Computed values

Formula & Space group & Theory & Average Bader volume of Sc [Å³] & Average Bader volume of Ni [Å³] & Average Bader volume of Si [Å³] \\
\hline
Ni$_{9}$Sc$_{5}$Si$_{7}$ & P-6 & r²SCAN & 10.3 & 13.9 & 15.6 \\